r2SCAN+rVV10 run on ytterbium magnesium antimonide (YbMg2Sb2) (space group P-3m1, trigonal), (10-11) facet, Mg-terminated, with Sb beneath finished: E_surf = 0.61 J m⁻²
DFT (r2SCAN) run on yttrium cobalt aluminum sulfide (Y3CoAlS7) (space group P63, hexagonal), (10-10) facet, terminated by a half-occupied layer of Co, with S, S, S, Y, Y, S, AlS, Y, S, S, S, S, Y, AlS, S, Y, Y, S, S, S and 2 Co beneath finished: E_surf = 0.64 J m⁻²